DFT results

When Pd$_{2}$TiMg (No. 225) is calculated with r²SCAN, the nearest neighbours (Mg–Pd) is 2.73 Å and the nearest neighbours (Ti–Pd) is 2.73 Å.

When TcCd$_{2}$Na$_{3}$O$_{6}$ (No. 12) is calculated with r²SCAN, the nearest neighbours (Tc–O) is 1.96 Å, the nearest neighbours (Cd–O) is 2.30 Å and the nearest neighbours (Na–O) is 2.33 Å.

When RuNiCa$_{2}$Ge$_{2}$ (No. 115) is calculated with r²SCAN, the nearest neighbours (Ni–Ge) is 2.46 Å, the nearest neighbours (Ru–Ge) is 2.46 Å and the nearest neighbours (Ca–Ge) is 3.04 Å.

When SnPt$_{3}$Sb$_{5}$ (No. 10) is calculated with r²SCAN, the nearest neighbours (Pt–Sb) is 2.65 Å and the nearest neighbours (Pt–Sn) is 2.68 Å.

We ran r²SCAN on NaCl-type YbAs and found that its nearest neighbours (Yb–As) is 2.89 Å.

We ran r²SCAN on AuNb$_{6}$Ta (No. 38) and found that its nearest neighbours (Nb–Nb) is 2.81 Å, its nearest neighbours (Ta–Nb) is 2.81 Å and its nearest neighbours (Ta–Au) is 2.88 Å.

We ran r²SCAN on CsRhNp2S4 (Cmcm) and found that its nearest neighbours (Rh–S) is 2.31 Å, its nearest neighbours (Np–S) is 2.74 Å and its nearest neighbours (Cs–S) is 3.35 Å.

When Hf$_{2}$SiAsTe$_{2}$ (No. 115) is calculated with r²SCAN+rVV10, the nearest neighbours (Si–As) is 2.62 Å, the nearest neighbours (Hf–Si) is 2.76 Å and the nearest neighbours (Hf–Te) is 2.96 Å.

We ran r²SCAN+rVV10 on CaAc2TlN (P4/mmm) and found that its nearest neighbours (Ca–N) is 2.48 Å, its nearest neighbours (Ac–N) is 2.67 Å and its nearest neighbours (Ac–Tl) is 3.64 Å.

When Ag$_{3}$TlF$_{7}$ (No. 8) is calculated with r²SCAN, the nearest neighbours (Tl–F) is 2.20 Å and the nearest neighbours (Ag–F) is 2.24 Å.

When C$_{10}$H$_{11}$N$_{3}$OS (No. 2) is calculated with r²SCAN+rVV10, the nearest neighbours (C–H) is 1.08 Å, the nearest neighbours (C–N) is 1.30 Å, the nearest neighbours (C–O) is 1.35 Å and the nearest neighbours (C–S) is 1.65 Å.

When C11H12N4 (C2/c) is calculated with r²SCAN+rVV10, the nearest neighbours (C–H) is 1.08 Å and the nearest neighbours (C–N) is 1.16 Å.

When Cr$_{2}$AcCaO$_{8}$ (No. 119) is calculated with r²SCAN+U, the nearest neighbours (Cr–O) is 1.65 Å, the nearest neighbours (Ac–O) is 2.49 Å and the nearest neighbours (Ca–O) is 2.49 Å.

When SnZnKRb (No. 11) is calculated with r²SCAN, the nearest neighbours (Zn–Sn) is 2.58 Å, the nearest neighbours (K–Sn) is 3.71 Å and the nearest neighbours (Rb–K) is 3.77 Å.

We ran r²SCAN+rVV10 on PtRb$_{2}$I$_{2}$Br$_{4}$ (No. 139) and found that its nearest neighbours (Pt–Br) is 2.49 Å, its nearest neighbours (Pt–I) is 2.67 Å and its nearest neighbours (Rb–Br) is 3.76 Å.

We ran r²SCAN on Y12Ni6Bi (Im-3) and found that its nearest neighbours (Ni–Ni) is 2.35 Å, its nearest neighbours (Y–Ni) is 2.64 Å and its nearest neighbours (Y–Bi) is 3.53 Å.

When ZnPt$_{2}$Mg$_{4}$ (No. 166) is calculated with r²SCAN, the nearest neighbours (Mg–Pt) is 2.63 Å and the nearest neighbours (Mg–Zn) is 2.78 Å.

We ran r²SCAN+U on PuNiTlF$_{6}$ (No. 163) and found that its nearest neighbours (Ni–F) is 2.02 Å, its nearest neighbours (Pu–F) is 2.30 Å and its nearest neighbours (Tl–F) is 2.78 Å.

When SrGaAl3 (I4mm) is calculated with r²SCAN, the nearest neighbours (Ga–Al) is 2.57 Å and the nearest neighbours (Sr–Ga) is 3.36 Å.

We ran r²SCAN on WCaB$_{4}$ (No. 191) and found that its nearest neighbours (B–B) is 1.77 Å, its nearest neighbours (W–B) is 2.41 Å and its nearest neighbours (Ca–B) is 2.71 Å.

When MnPd2Zn (Pmmm) is calculated with r²SCAN, the nearest neighbours (Pd–Zn) is 2.66 Å and the nearest neighbours (Mn–Pd) is 2.68 Å.

When InCuY (No. 51) is calculated with r²SCAN, the nearest neighbours (Cu–Cu) is 2.50 Å, the nearest neighbours (Cu–In) is 2.70 Å and the nearest neighbours (Y–Cu) is 2.94 Å.

When VLiRb$_{2}$Cl$_{6}$ (No. 12) is calculated with r²SCAN+U+rVV10, the nearest neighbours (V–Cl) is 2.39 Å, the nearest neighbours (Li–Cl) is 2.49 Å and the nearest neighbours (Rb–Cl) is 3.46 Å.

We ran r²SCAN on Al$_{2}$GaSr$_{8}$ (No. 12) and found that its nearest neighbours (Sr–Al) is 3.32 Å and its nearest neighbours (Sr–Ga) is 3.37 Å.